Relaxed structures from a DFT study of interstitial Cu at the Sb core of the 30° Shockley partial in AlSb (F-43m)

They can include metastable forms and reference structures, such as a clean host or a free molecule. Learned potentials proposed many of the starting structures, and made any amorphous part.

The defect in the dipole's cell (Al288CuSb288, charge -3), relaxed in r2SCAN:
577
Lattice="23.3494 -21.4254 1.0394 22.1577 21.4254 -0.9375 0 0 17.4789" pbc="T T T"
Sb 13.613 10.24 -0.395
Al 16.153 11.125 -0.259
Al 31.305 11.175 -0.328
Sb 18.73 6.676 -0.211
Sb 26.318 6.677 -0.176
Al 21.257 7.562 -0.174
Al 28.831 7.572 -0.236
Sb 21.235 10.238 -0.186
Sb 28.801 10.243 -0.238
Al 23.761 11.132 -0.18
Sb 16.181 13.808 -0.229
Al 26.293 14.71 -0.172
Al 18.789 3.998 -0.141
Al 26.388 4.004 -0.118
Sb 23.77 13.806 -0.139
Al 18.72 14.694 -0.15
Sb 18.783 17.37 -0.055
Sb 26.336 17.381 -0.081
Al 21.323 18.277 -0.024
Sb 13.97 -0.477 0.09
Al 14.104 -3.148 0.266
Al 29.269 -3.121 0.255
Sb 31.913 -7.57 0.427
Al 11.663 -6.735 0.45
Sb 34.462 -3.913 0.419
Al 34.443 -6.619 0.528
Sb 11.627 -4.082 0.46
Sb 9.141 -7.598 0.649
Al 6.7 -3.121 0.808
Al 37.022 -3.067 0.915
Sb 6.805 -0.447 1.034
Al 4.327 0.451 1.05
Sb 44.848 -0.466 1.188
Al 42.366 0.448 1.245
Sb 4.626 3.123 1.343
Sb 37.184 -0.405 1.372
Al 7.217 3.949 1.455
Sb 7.253 6.647 1.526
Al 37.577 4.083 1.62
Sb 37.622 6.743 1.657
Al 9.802 7.521 1.711
Sb 12.43 3.043 1.849
Sb 35.069 3.262 1.812
Al 32.588 7.634 1.804
Sb 32.572 10.291 1.829
Al 12.343 11.161 1.765
Sb 14.909 6.666 1.872
Sb 30.097 6.686 1.94
Sb 17.431 10.24 1.938
Al 14.952 3.978 1.958
Al 30.158 4.01 2.006
Sb 22.532 6.672 2.018
Al 17.442 7.558 1.961
Al 25.05 7.563 2.009
Sb 25.02 10.234 2.001
Al 19.964 11.127 1.996
Al 27.538 11.129 1.957
Sb 19.981 13.805 2.037
Sb 27.531 13.794 1.998
Sb 32.737 -0.454 2.12
Sb 20.082 3.112 2.063
Sb 27.655 3.109 2.071
Al 22.598 3.998 2.079
Al 22.512 14.701 2.056
Sb 22.564 17.375 2.15
Al 25.095 18.286 2.126
Sb 17.743 -0.455 2.215
Sb 25.304 -0.461 2.219
Al 20.239 0.44 2.206
Al 27.811 0.436 2.182
Sb 10.346 -0.677 2.315
Al 12.734 0.394 2.294
Sb 20.393 -18.298 2.404
Al 22.92 -17.396 2.375
Al 22.993 -6.691 2.447
Sb 22.932 -4.017 2.37
Al 17.869 -3.126 2.372
Al 25.451 -3.133 2.38
Sb 22.994 -14.718 2.451
Al 17.976 -13.803 2.506
Al 25.528 -13.831 2.47
Sb 25.551 -11.151 2.491
Sb 17.98 -11.134 2.528
Al 28.089 -10.278 2.549
Al 20.498 -10.249 2.483
Sb 20.473 -7.576 2.458
Sb 28.077 -7.595 2.508
Al 15.423 -6.698 2.517
Sb 15.374 -4.032 2.45
Sb 30.564 -4.017 2.482
Al 33.088 -3.079 2.534
Al 12.94 -10.274 2.634
Sb 12.924 -7.62 2.624
Al 30.607 -6.696 2.587
Al 35.048 0.723 2.62
Sb 33.169 -11.198 2.697
Sb 35.714 -7.562 2.745
Al 10.424 -3.264 2.724
Al 7.885 -6.728 2.863
Al 38.263 -6.705 2.985
Sb 7.895 -4.079 2.961
Sb 38.319 -4.025 3.076
Al 40.883 -3.147 3.179
Sb 3.062 -0.456 3.223
Al 8.13 0.373 3.3
Al 0.578 0.451 3.297
Sb 41.129 -0.477 3.413
Al 38.638 0.397 3.514
Sb 8.502 3.042 3.653
Sb 38.797 3.098 3.754
Sb 11.076 6.596 3.928
Al 36.366 7.633 3.855
Al 11.083 3.878 3.983
Al 33.868 4.19 4.007
Sb 33.829 6.828 3.997
Al 13.605 7.54 4.033
Sb 13.613 10.241 3.975
Al 31.312 11.153 4.041
Al 28.834 7.575 4.131
Sb 28.801 10.243 4.131
Al 16.15 11.131 4.112
Sb 16.174 13.817 4.144
Sb 16.271 3.105 4.175
Sb 31.426 3.112 4.177
Al 18.791 4 4.23
Al 26.384 4 4.249
Sb 18.731 6.677 4.16
Sb 26.321 6.674 4.191
Al 21.257 7.562 4.196
Sb 21.235 10.237 4.183
Al 23.76 11.131 4.19
Sb 23.769 13.804 4.23
Al 18.716 14.698 4.225
Al 26.292 14.707 4.199
Al 31.519 0.415 4.329
Sb 23.875 3.107 4.274
Sb 18.772 17.375 4.326
Sb 26.335 17.377 4.286
Sb 21.52 -0.453 4.403
Sb 29.023 -0.462 4.41
Al 16.489 0.433 4.396
Al 24.026 0.434 4.39
Al 21.314 18.28 4.35
Al 21.651 -3.125 4.541
Sb 14.02 -0.473 4.489
Sb 24.168 -18.295 4.551
Al 19.143 -17.401 4.605
Al 26.72 -17.404 4.574
Al 21.737 -13.827 4.642
Sb 24.263 -7.585 4.642
Al 19.203 -6.685 4.639
Sb 19.143 -4.014 4.565
Sb 26.734 -4.03 4.588
Al 14.107 -3.147 4.638
Al 29.256 -3.126 4.632
Sb 19.216 -14.721 4.675
Sb 26.79 -14.722 4.654
Al 29.344 -13.867 4.744
Sb 29.368 -11.172 4.747
Sb 21.755 -11.149 4.666
Al 24.281 -10.262 4.671
Al 16.718 -10.243 4.72
Sb 16.692 -7.577 4.699
Al 26.792 -6.706 4.676
Sb 14.206 -11.135 4.81
Sb 31.916 -7.57 4.796
Al 11.68 -6.775 4.841
Sb 34.478 -3.912 4.784
Al 31.905 -10.271 4.858
Al 34.449 -6.621 4.894
Sb 11.661 -4.144 4.885
Sb 9.148 -7.617 5.021
Al 6.696 -3.115 5.181
Al 35.103 0.723 5.235
Al 37.06 -3.102 5.264
Al 4.331 0.448 5.42
Sb 6.798 -0.451 5.458
Sb 44.814 -0.461 5.572
Al 42.319 0.445 5.646
Sb 37.41 -0.475 5.723
Sb 4.63 3.12 5.713
Al 7.225 3.933 5.839
Sb 7.256 6.637 5.9
Al 37.602 4.086 5.954
Sb 37.629 6.746 6.015
Sb 35.111 3.239 6.135
Al 9.801 7.52 6.082
Al 12.342 11.162 6.135
Sb 12.434 3.026 6.223
Sb 14.909 6.663 6.241
Al 32.582 7.643 6.211
Sb 32.571 10.297 6.22
Sb 10.276 -0.627 6.283
Al 14.945 3.974 6.327
Al 30.148 4.015 6.344
Sb 30.092 6.69 6.311
Al 17.44 7.557 6.33
Sb 17.431 10.238 6.306
Al 27.541 11.133 6.327
Sb 20.085 3.114 6.434
Sb 27.647 3.11 6.44
Sb 22.534 6.674 6.387
Al 25.053 7.564 6.376
Sb 25.022 10.236 6.37
Al 19.964 11.124 6.365
Sb 19.983 13.8 6.403
Sb 27.537 13.8 6.367
Al 22.513 14.699 6.424
Sb 32.953 -0.393 6.475
Al 22.601 3.999 6.45
Sb 22.566 17.372 6.515
Al 25.096 18.284 6.492
Sb 17.763 -0.454 6.597
Sb 25.276 -0.465 6.6
Al 12.662 0.351 6.646
Al 20.255 0.442 6.58
Al 27.771 0.436 6.578
Al 22.913 -17.398 6.746
Sb 22.927 -4.019 6.74
Al 17.874 -3.126 6.746
Sb 20.382 -18.299 6.777
Sb 22.992 -14.718 6.821
Al 25.527 -13.83 6.838
Sb 20.471 -7.576 6.827
Al 22.99 -6.692 6.817
Sb 15.38 -4.028 6.825
Sb 30.589 -3.995 6.847
Al 25.445 -3.135 6.751
Al 17.981 -13.8 6.872
Sb 17.981 -11.132 6.896
Sb 25.553 -11.148 6.859
Al 28.092 -10.272 6.917
Al 20.498 -10.248 6.853
Sb 28.086 -7.586 6.876
Al 15.426 -6.695 6.891
Al 33.119 -3.044 6.892
Al 12.945 -10.285 7.019
Sb 12.935 -7.637 7.016
Al 30.619 -6.681 6.954
Al 10.405 -3.13 7.043
Sb 33.168 -11.199 7.067
Sb 35.71 -7.562 7.117
Al 7.892 -6.714 7.227
Sb 7.909 -4.065 7.326
Al 38.256 -6.702 7.366
Sb 38.3 -4.018 7.472
Al 40.861 -3.136 7.559
Sb 3.058 -0.459 7.583
Al 8.28 0.316 7.711
Al 0.585 0.454 7.655
Sb 41.039 -0.458 7.824
Al 38.539 0.476 7.966
Sb 8.513 3.018 8.034
Sb 38.779 3.152 8.137
Al 36.37 7.606 8.225
Al 11.08 3.881 8.343
Sb 11.079 6.598 8.297
Sb 13.614 10.241 8.344
Al 33.864 4.063 8.351
Sb 33.855 6.732 8.356
Al 13.606 7.541 8.401
Al 31.305 11.177 8.412
Sb 16.27 3.105 8.542
Sb 31.389 3.135 8.537
Sb 18.731 6.677 8.529
Al 28.831 7.573 8.504
Sb 28.802 10.244 8.501
Al 16.153 11.126 8.48
Sb 16.18 13.809 8.51
Al 31.6 0.472 8.618
Sb 23.879 3.108 8.646
Al 18.789 3.999 8.599
Al 26.389 4.004 8.622
Sb 26.318 6.677 8.563
Al 21.257 7.562 8.566
Sb 21.235 10.238 8.553
Al 23.76 11.131 8.559
Sb 23.768 13.805 8.6
Al 18.72 14.694 8.589
Al 26.291 14.708 8.567
Sb 29.094 -0.453 8.745
Sb 18.781 17.37 8.684
Sb 26.33 17.378 8.656
Al 21.321 18.278 8.714
Sb 13.993 -0.47 8.842
Sb 21.52 -0.455 8.781
Al 16.469 0.432 8.758
Al 24.018 0.435 8.772
Sb 24.17 -18.293 8.917
Al 26.72 -17.402 8.939
Sb 19.144 -4.019 8.938
Al 21.651 -3.127 8.914
Al 19.143 -17.394 8.981
Sb 19.214 -14.715 9.047
Sb 26.79 -14.72 9.022
Al 21.737 -13.824 9.012
Sb 21.757 -11.146 9.035
Al 24.283 -10.259 9.039
Sb 24.267 -7.581 9.01
Al 19.202 -6.69 9.012
Al 26.797 -6.7 9.043
Sb 26.742 -4.022 8.955
Al 14.099 -3.138 9.005
Al 29.268 -3.121 8.994
Al 29.343 -13.864 9.109
Sb 29.367 -11.17 9.114
Al 16.716 -10.252 9.091
Sb 16.692 -7.584 9.071
Sb 14.207 -11.16 9.187
Al 31.904 -10.27 9.226
Sb 31.913 -7.569 9.166
Al 11.668 -6.731 9.197
Sb 11.633 -4.09 9.208
Sb 34.462 -3.912 9.158
Al 34.443 -6.619 9.267
Sb 9.146 -7.597 9.389
Al 6.693 -3.124 9.545
Al 37.022 -3.067 9.655
Sb 6.771 -0.455 9.791
Al 4.31 0.456 9.781
Sb 44.844 -0.466 9.927
Al 42.363 0.448 9.985
Sb 37.186 -0.405 10.112
Sb 4.627 3.124 10.08
Al 7.224 3.945 10.193
Sb 7.253 6.646 10.266
Al 37.578 4.081 10.361
Sb 37.623 6.741 10.399
Al 9.801 7.523 10.448
Al 32.589 7.635 10.544
Al 12.343 11.162 10.504
Sb 12.434 3.032 10.586
Sb 35.069 3.262 10.552
Sb 14.91 6.665 10.61
Sb 32.573 10.291 10.569
Sb 10.25 -0.604 10.662
Al 14.946 3.976 10.694
Al 30.159 4.011 10.746
Sb 30.097 6.686 10.68
Al 17.441 7.559 10.7
Al 25.052 7.565 10.748
Sb 17.431 10.24 10.678
Sb 25.022 10.237 10.74
Al 19.964 11.128 10.736
Al 27.541 11.135 10.695
Sb 27.537 13.801 10.735
Sb 20.084 3.114 10.802
Sb 27.655 3.11 10.811
Al 22.6 4 10.818
Sb 22.533 6.674 10.757
Sb 19.981 13.805 10.776
Al 22.511 14.701 10.794
Sb 32.737 -0.454 10.86
Al 20.248 0.441 10.949
Al 27.812 0.436 10.923
Sb 22.56 17.376 10.889
Al 25.09 18.287 10.86
Sb 17.756 -0.454 10.956
Sb 25.305 -0.461 10.96
Al 12.651 0.359 11.002
Sb 20.392 -18.297 11.143
Al 22.918 -17.395 11.112
Sb 22.933 -4.017 11.111
Al 17.869 -3.125 11.114
Al 25.452 -3.133 11.12
Sb 22.994 -14.717 11.189
Al 17.977 -13.803 11.246
Al 25.527 -13.83 11.206
Sb 25.55 -11.15 11.229
Al 20.498 -10.249 11.223
Sb 20.475 -7.576 11.198
Sb 28.076 -7.594 11.245
Al 22.993 -6.691 11.187
Sb 15.374 -4.028 11.189
Sb 30.564 -4.016 11.221
Sb 17.981 -11.134 11.268
Al 28.088 -10.276 11.285
Al 15.424 -6.694 11.258
Al 30.607 -6.696 11.326
Al 33.088 -3.079 11.274
Sb 33.169 -11.196 11.436
Al 12.941 -10.271 11.379
Sb 12.925 -7.617 11.369
Al 10.4 -3.12 11.395
Al 35.048 0.722 11.36
Sb 35.714 -7.561 11.484
Al 7.891 -6.711 11.598
Al 38.263 -6.705 11.724
Sb 7.91 -4.062 11.694
Sb 38.319 -4.024 11.816
Al 40.883 -3.147 11.919
Sb 3.052 -0.454 11.958
Al 8.197 0.35 12.002
Al 0.57 0.452 12.038
Sb 41.13 -0.477 12.155
Al 38.639 0.396 12.255
Sb 8.499 3.034 12.393
Sb 38.798 3.097 12.495
Al 36.366 7.634 12.596
Al 11.075 3.882 12.702
Al 33.868 4.19 12.747
Sb 11.077 6.598 12.665
Sb 33.83 6.828 12.737
Sb 13.613 10.242 12.714
Al 13.605 7.541 12.769
Al 31.314 11.158 12.778
Sb 16.271 3.107 12.91
Sb 31.427 3.112 12.917
Sb 18.732 6.677 12.898
Sb 26.322 6.675 12.931
Al 21.258 7.562 12.935
Al 28.835 7.578 12.871
Sb 21.236 10.238 12.922
Sb 28.803 10.247 12.869
Al 16.151 11.132 12.851
Al 23.761 11.131 12.929
Sb 16.174 13.818 12.884
Al 26.292 14.707 12.934
Sb 23.876 3.108 13.014
Al 18.791 4 12.968
Al 26.385 4.001 12.989
Sb 23.769 13.805 12.969
Al 18.716 14.698 12.965
Sb 26.328 17.378 13.022
Sb 21.523 -0.453 13.147
Al 16.481 0.436 13.12
Al 24.028 0.435 13.132
Al 31.52 0.415 13.069
Sb 18.773 17.375 13.067
Al 21.315 18.281 13.09
Sb 14.007 -0.471 13.189
Sb 29.023 -0.462 13.15
Sb 24.165 -18.294 13.289
Al 19.143 -17.402 13.345
Al 26.716 -17.401 13.306
Sb 19.144 -4.014 13.306
Sb 26.735 -4.029 13.328
Al 21.652 -3.125 13.282
Sb 19.217 -14.722 13.415
Sb 26.788 -14.719 13.392
Al 21.738 -13.827 13.382
Sb 21.756 -11.149 13.405
Al 24.282 -10.262 13.41
Sb 16.693 -7.577 13.439
Sb 24.264 -7.585 13.382
Al 19.204 -6.685 13.38
Al 26.793 -6.705 13.415
Al 14.103 -3.14 13.373
Al 29.257 -3.125 13.371
Al 29.341 -13.859 13.476
Sb 29.366 -11.166 13.484
Al 16.719 -10.243 13.46
Sb 31.916 -7.569 13.535
Sb 34.478 -3.912 13.523
Sb 14.207 -11.135 13.552
Al 31.905 -10.269 13.597
Al 11.667 -6.732 13.564
Al 34.449 -6.62 13.634
Sb 11.63 -4.085 13.571
Sb 9.149 -7.61 13.755
Al 6.688 -3.124 13.907
Al 37.06 -3.102 14.004
Al 35.104 0.723 13.975
Sb 6.78 -0.449 14.144
Al 4.315 0.461 14.152
Sb 44.815 -0.461 14.316
Al 42.32 0.445 14.388
Sb 4.625 3.129 14.449
Sb 37.411 -0.475 14.463
Al 7.216 3.959 14.554
Sb 7.252 6.655 14.634
Al 37.603 4.085 14.694
Sb 37.63 6.745 14.754
Al 9.802 7.523 14.817
Sb 10.279 -0.608 14.855
Sb 35.112 3.239 14.875
Al 32.583 7.645 14.95
Al 12.343 11.162 14.874
Sb 12.432 3.039 14.953
Sb 14.909 6.666 14.979
Sb 30.092 6.691 15.05
Sb 17.431 10.239 15.045
Sb 32.571 10.299 14.957
Al 14.95 3.979 15.063
Al 30.149 4.016 15.083
Sb 22.534 6.674 15.126
Al 17.441 7.558 15.068
Al 25.053 7.564 15.116
Sb 25.022 10.237 15.109
Al 19.965 11.125 15.104
Al 27.541 11.134 15.066
Sb 19.984 13.801 15.143
Sb 27.535 13.802 15.105
Sb 32.954 -0.393 15.215
Sb 20.084 3.113 15.172
Sb 27.647 3.11 15.18
Al 22.601 3.999 15.189
Al 22.514 14.699 15.163
Al 25.099 18.285 15.232
Sb 17.749 -0.453 15.329
Sb 25.277 -0.465 15.341
Al 12.687 0.373 15.349
Al 20.246 0.441 15.318
Al 27.772 0.437 15.318
Sb 22.568 17.373 15.255
Sb 20.383 -18.299 15.517
Al 22.913 -17.398 15.485
Sb 22.928 -4.02 15.48
Al 17.87 -3.125 15.483
Al 25.446 -3.136 15.491
Sb 22.992 -14.718 15.561
Al 17.982 -13.801 15.611
Al 25.527 -13.829 15.578
Sb 17.982 -11.132 15.635
Sb 25.553 -11.148 15.599
Al 20.499 -10.248 15.592
Sb 20.473 -7.577 15.567
Sb 28.086 -7.585 15.615
Al 15.425 -6.694 15.628
Al 22.991 -6.693 15.557
Sb 15.374 -4.028 15.558
Sb 30.589 -3.994 15.586
Al 33.119 -3.044 15.632
Al 28.092 -10.27 15.656
Sb 12.925 -7.615 15.737
Al 30.62 -6.681 15.693
Sb 33.169 -11.197 15.806
Al 12.94 -10.27 15.752
Al 10.382 -3.134 15.762
Sb 35.71 -7.561 15.857
Al 7.892 -6.719 15.961
Al 38.257 -6.701 16.105
Sb 7.895 -4.065 16.058
Sb 38.301 -4.018 16.212
Al 40.862 -3.136 16.299
Sb 3.071 -0.457 16.326
Al 8.18 0.379 16.348
Al 0.593 0.453 16.398
Sb 41.039 -0.458 16.565
Al 38.54 0.476 16.706
Sb 8.497 3.048 16.752
Sb 38.78 3.152 16.877
Sb 11.077 6.598 17.036
Al 36.369 7.61 16.961
Al 11.077 3.882 17.074
Al 33.864 4.063 17.09
Sb 33.854 6.732 17.095
Al 13.606 7.54 17.14
Cu 10.155 -0.856 17.324
Sb 16.267 3.106 17.281
Sb 31.389 3.136 17.276
Al 31.601 0.473 17.357
Sb 23.878 3.107 17.386
Sb 21.514 -0.456 17.519
Sb 29.095 -0.453 17.485
Al 16.459 0.434 17.492
Al 24.014 0.434 17.511
Sb 24.17 -18.294 17.657
Al 19.144 -17.394 17.721
Al 26.719 -17.4 17.679
Al 19.201 -6.69 17.75
Sb 19.142 -4.018 17.675
Sb 26.743 -4.022 17.695
Al 21.65 -3.127 17.652
Sb 19.214 -14.715 17.786
Sb 26.789 -14.719 17.763
Al 29.341 -13.859 17.849
Al 21.737 -13.824 17.753
Sb 21.758 -11.146 17.775
Al 16.715 -10.252 17.829
Al 24.284 -10.259 17.78
Sb 16.691 -7.585 17.808
Sb 24.268 -7.582 17.75
Al 26.797 -6.701 17.784
Sb 14.204 -11.154 17.918
Sb 29.366 -11.167 17.855
Al 31.904 -10.27 17.966
